Task: estimate the r²SCAN+rVV10 result for the (001) surface of ZrSnTe (space group P4/nmm).
Answer: WF 4.74 eV

Q: What does r2SCAN meta-GGA give for B19 MoIr (space group Pmma)?
A: The calculated band gap E$_g$ is 0.00 eV.
Measurements on it find a band gap of 0 eV (a metal, no gap).

Q: What does r²SCAN+rVV10 give for vacancy-ordered double perovskite Rb$_2$TeBr$_6$ (space group Fm$\bar{3}$m)?
A: The ΔH$_f$ is -1.19 eV/atom.

Task: estimate the r2SCAN meta-GGA result for ZrPd$_2$Au (space group I4/mmm).
Answer: crystallographic density D$_x$ 12.45 g/cc, energy above the convex hull of competing phases 2 meV/atom, E$_{coh}$ 5.08 eV/atom and D(E$_F$) 0.33 per eV per atom

Q: What does HSE06, with the vacuum from r²SCAN give for the (01$\bar{1}$2) Sc$_2$S$_3$ surface (space group R$\bar{3}$c)?
A: The IP_HSE06 is 6.33 eV and the E$_{vac}$ − E$_C$ (HSE06) is 3.75 eV.

Q: What does r²SCAN+rVV10 give for the (11-20) surface of Ba3(BO3)P (space group P63/mmc)?
A: The IP is 2.70 eV.

Q: What does r²SCAN+rVV10 give for the (001) surface of TiTa5S (space group P4/nmm)?
A: The surface energy per unit area is 0.31 J/m².

Q: What does r2SCAN meta-GGA give for Hg2GeO4 (space group C2/c)?
A: The ΔH$_f$ is -0.98 eV/atom.

Q: What does r²SCAN+rVV10 give for SrCrO$_4$ (space group P2$_1$/m)?
A: The magnetic moment per atom is 0.00 μB per atom.

Task: estimate the r2SCAN meta-GGA result for HfVAs (space group I4/mmm).
Answer: crystallographic density D$_x$ 10.39 g/cc and E$_{coh}$ 5.50 eV/atom

Q: What does r2SCAN meta-GGA give for Rh$_4$Ga$_3$Ge (space group Im$\bar{3}$m) (remark: the magnetic order is undecided)?
A: The maximum local moment m$_{max}$ is 0.07 Bohr magnetons, the magnetization is 0.03 T, the absolute spin polarisation at the Fermi level is 31 % and the E(lowest non-FM order) − E(FM) is 0.0 meV per magnetic atom.

Q: What does PBEsol give for 20 nm of Si with 6×10²⁰ cm⁻³ P on 5×10¹⁷ cm⁻³ In, after 0.0029 s at 1250 °C?
A: The dopant drive-in distance is 7.92 nm, the sheet resistance R$_s$ is 213 Ω/sq, the junction abruptness is 0.845 nm/decade and the active surface dopant concentration N$_s$ is 40.5 10¹⁹ cm⁻³.